Calculated properties

Calculations on one Sb atom filling a single Co vacancy 3.8 Å beneath the Co/Si-terminated (110) facet of CoSi2 with BEEF-vdW on rescaled rev-vdW-DF2 geometries (remark: the same calculation in rev-vdW-DF2 missed its lab check on pure metals) yield a substitution energy (Sb taken from gaseous SbH3 minus 3/2 H2, Co returned to ferromagnetic solid Co) of 2.49 eV.
Calculations on Pt at an Ta site in a-TaB2 (site average) with PBEsol on r2SCAN geometries (remark: not checked against measurements; a learned potential made the glass) yield a substitution energy (against bulk Pt and bulk Ta) of 1.87 eV.
With PBEsol on r2SCAN geometries, we obtain for Si at an Zr site in a-Ru50Zr50 (site average) (remark: not checked against measurements; a learned potential made the glass; only 1 site gave a value) a substitution energy (against bulk Si and bulk Zr) of 0.25 eV.
Calculations on one Ge atom filling a single Si vacancy 2.6 Å beneath the Si/Ti-terminated (0001) facet of Ti5Si3 with BEEF-vdW on rescaled rev-vdW-DF2 geometries (remark: the same calculation in rev-vdW-DF2 missed its lab check on pure metals) yield a substitution energy (Ge taken from solid Ge, Si returned to solid Si) of 0.29 eV.
With RPBE on r2SCAN geometries, we obtain for Sb at an Ta site in a-Ta50C25N25 (site average) (remark: not checked against measurements; a learned potential made the glass) a substitution energy (against bulk Sb and bulk Ta) of 3.81 eV.
Calculations on Sb on W's site in amorphous W50Si20N30 (mean over sites) with PBEsol on r2SCAN geometries (remark: not checked against measurements; a learned potential made the glass) yield a substitution energy (against bulk Sb and bulk W) of 1.87 eV.
With r2SCAN+rVV10 on rescaled rev-vdW-DF2 geometries, we obtain for a substitutional Mn atom in the top layer of Ru(10-11) (remark: the same calculation in rev-vdW-DF2 missed its lab check on pure metals) a substitution energy (Mn taken from a free Mn atom, Ru returned to solid Ru) of -4.16 eV and a segregation energy (from the like site 4.4 Å deep, negative if this site is favored) of -0.75 eV.
With PBEsol on r2SCAN geometries, we obtain for Li at an Ru site in a-Ru80P20 (site average) (remark: not checked against measurements; a learned potential made the glass) a substitution energy (against bulk Li and bulk Ru) of 0.01 eV.
Calculations on B at an Ta site in a-TaC (site average) with RPBE on r2SCAN geometries (remark: not checked against measurements; a learned potential made the glass) yield a substitution energy (against bulk B and bulk Ta) of 2.74 eV.
Calculations on In in place of one Al atom 2.9 Å below the Al-terminated NiAl(100) surface with BEEF-vdW on rescaled rev-vdW-DF2 geometries (remark: the same calculation in rev-vdW-DF2 missed its lab check on pure metals; the clean slab may be magnetic) yield a substitution energy (In taken from gaseous InH3 minus 3/2 H2, Al returned to solid Al) of -0.50 eV.
Calculations on substitutional Pd on the Rh site 3.3 Å below the Si-terminated (011) surface of MnP-type RhSi (lattice parameters b < a < c) with RPBE on rescaled rev-vdW-DF2 geometries (remark: the same calculation in rev-vdW-DF2 missed its lab check on pure metals) yield a substitution energy (Pd taken from solid Pd, Rh returned to solid Rh) of 0.42 eV.
Calculations on Rh in place of one Si atom 5.0 Å below the Ni/Si-terminated NiSi(010) surface (axes b < a < c) with RPBE on rescaled rev-vdW-DF2 geometries (remark: the same calculation in rev-vdW-DF2 missed its lab check on pure metals) yield a substitution energy (Rh taken from solid Rh, Si returned to solid Si) of 1.75 eV.
Calculations on Ni substituting for one Ti atom at a depth of 4.5 Å in Ti(0001) with r2SCAN+rVV10 on rescaled rev-vdW-DF2 geometries (remark: the same calculation in rev-vdW-DF2 missed its lab check on pure metals; magnetic, but relaxed without spin) yield a substitution energy (Ni taken from ferromagnetic solid Ni, Ti returned to solid Ti) of -0.05 eV.
Calculations on Rh substituting for one W atom at a depth of 2.2 Å in W(110) with BEEF-vdW on rescaled rev-vdW-DF2 geometries (remark: the same calculation in rev-vdW-DF2 missed its lab check on pure metals) yield a substitution energy (Rh taken from solid Rh, W returned to solid W) of 0.80 eV and a segregation energy (from the like site 4.4 Å deep, negative if this site is favored) of -0.05 eV.
With BEEF-vdW on rescaled rev-vdW-DF2 geometries, we obtain for substitutional As on the Ti site 4.5 Å below the Si-terminated C49-TiSi2(021) surface (a < c < b, off-site As after relaxation) (remark: the same calculation in rev-vdW-DF2 missed its lab check on pure metals; the real surface would probably be partly covered by its own adatoms; metastable, as a structure with a displaced host atom lies lower) a substitution energy (As taken from gaseous AsH3 minus 3/2 H2, Ti returned to solid Ti) of 3.85 eV.
Calculations on a substitutional Mn atom in the top layer of Mo(111) with r2SCAN+rVV10 on rescaled rev-vdW-DF2 geometries (remark: the same calculation in rev-vdW-DF2 missed its lab check on pure metals) yield a substitution energy (Mn taken from a free Mn atom, Mo returned to solid Mo) of -3.78 eV and a segregation energy (from the like site 5.2 Å deep, negative if this site is favored) of -0.99 eV.
With RPBE on rescaled rev-vdW-DF2 geometries, we obtain for one iridium atom incorporated on the niobium sublattice of NbSi2 at 0.7 Å below the silicon-terminated (10-12) face (remark: the same calculation in rev-vdW-DF2 missed its lab check on pure metals) a substitution energy (Ir taken from solid Ir, Nb returned to solid Nb) of -0.25 eV and a segregation energy (from the like site 4.1 Å deep, negative if this site is favored) of -1.21 eV.
Calculations on Rh in place of one Al atom in the top plane of the Al-terminated Al3Ta(110) surface with BEEF-vdW on rescaled rev-vdW-DF2 geometries (remark: the same calculation in rev-vdW-DF2 missed its lab check on pure metals) yield a substitution energy (Rh taken from solid Rh, Al returned to solid Al) of -0.10 eV and a segregation energy (from the like site 5.3 Å deep, negative if this site is favored) of 0.08 eV.
With RPBE on r2SCAN geometries, we obtain for Sb at an W site in a-Ru46W28N26 (site average) (remark: not checked against measurements; a learned potential made the glass; only 2 sites gave a value) a substitution energy (against bulk Sb and bulk W) of 2.19 eV.
With DFT (r2SCAN), we obtain for Be on Ru's site in amorphous Ru50Zr50 (mean over sites) (remark: not checked against measurements; a learned potential made the glass) a substitution energy (against bulk Be and bulk Ru) of 0.34 eV.
Calculations on Rh in place of one Ni atom 3.4 Å below the ferromagnetic Ni(100) surface with rev-vdW-DF2 (remark: this method missed its lab check on pure metals) yield a substitution energy (Rh taken from solid Rh, Ni returned to ferromagnetic solid Ni) of 0.15 eV and a segregation energy (from the like site 5.2 Å deep, negative if this site is favored) of 0.00 eV.
With BEEF-vdW on rescaled rev-vdW-DF2 geometries, we obtain for Rh in place of one Al atom 2.2 Å below the Al/Rh-terminated RhAl(110) surface (remark: the same calculation in rev-vdW-DF2 missed its lab check on pure metals) a substitution energy (Rh taken from solid Rh, Al returned to solid Al) of 2.88 eV and a segregation energy (from the like site 4.3 Å deep, negative if this site is favored) of -0.07 eV.
With r2SCAN+rVV10 on rescaled rev-vdW-DF2 geometries, we obtain for Zn on one N site 4.3 Å below the TiN(100) surface (remark: the same calculation in rev-vdW-DF2 missed its lab check on pure metals) a substitution energy (Zn taken from solid Zn, N returned to gaseous NH3 minus 3/2 H2) of 6.72 eV.
With RPBE on r2SCAN geometries, we obtain for Zr at an Ta site in a-Cu50Ta50 (site average) (remark: not checked against measurements; a learned potential made the glass; only 2 sites gave a value) a substitution energy (against bulk Zr and bulk Ta) of -0.03 eV.